When SnO grown at 475 °C (anion share 1) with K at a doping level of 10^17.65 cm⁻³ is calculated with VASP (PBEsol with hybrid band edges), the log₁₀ of the free-hole density n_h in cm⁻³ is 17.63, the acceptor level measured from the valence-band edge is 0.0606 eV, the compensating charge density (log10 of the value in cm⁻³) is 12.3 and the dopant chemical potential relative to saturation is -0.0102 eV.
We ran HSE06 defect energies with mass action on WS2, doped with 10^20.65 cm⁻³ Ta, grown at 1100 °C with anion share 0.8 and found that its log₁₀ of the free-hole density n_h in cm⁻³ is 20.65, its log10 dopant solubility [cm^-3] is 20.75 and its dopant chemical potential relative to saturation is -0.0743 eV.
When SnS grown at 700 °C (anion share 0.7) with Na at a doping level of 10^20 cm⁻³ is calculated with our DFT code (r2SCAN), the log₁₀ of the free-hole density n_h in cm⁻³ is 20.34 and the compensating charge density (log10 of the value in cm⁻³) is 15.89.
When Ge, doped with 10^20.45 cm⁻³ Ga, grown at 600 °C with 10^−4 bar of hydrogen, annealed at 600 °C is calculated with VASP (PBEsol with hybrid band edges), the log₁₀ of the free-hole density n_h in cm⁻³ is 20.45 and the acceptor level measured from the valence-band edge is 0.00817 eV.
When SnSe grown at 700 °C (anion share 1) with Na at a doping level of 10^19.65 cm⁻³ is calculated with VASP (PBEsol with hybrid band edges), the log₁₀ of the free-hole density n_h in cm⁻³ is 19.87, the compensating charge density (log10 of the value in cm⁻³) is 16.1 and the dopant chemical potential relative to saturation is -0.310 eV.
We ran VASP (PBEsol with hybrid band edges) on GeSi grown at 900 °C with 10% Si and Ga doping of 10^20.47 cm⁻³ and found that its log₁₀ of the free-hole density n_h in cm⁻³ is 20.47 and its log10 dopant solubility [cm^-3] is 20.62.
We ran our DFT code (r2SCAN) on WSe2, doped with 10^20.7 cm⁻³ Nb, grown at 1100 °C with anion share 0.8 and found that its log₁₀ of the free-hole density n_h in cm⁻³ is 20.70, its acceptor level measured from the valence-band edge is 0.0823 eV, its log10 dopant solubility [cm^-3] is 21.03 and its dopant chemical potential relative to saturation is -0.224 eV.
We ran HSE (33% exact exchange) defect energies in mass action on a solid solution of 6 mol% GaSb in GaAs, Be-doped at a level of 10^19.28 cm⁻³, after growth at 590 °C with anion share 0.7 and found that its log₁₀ of the free-hole density n_h in cm⁻³ is 19.28, its compensating charge density (log10 of the value in cm⁻³) is 15.29 and its dopant chemical potential relative to saturation is 0.00657 eV.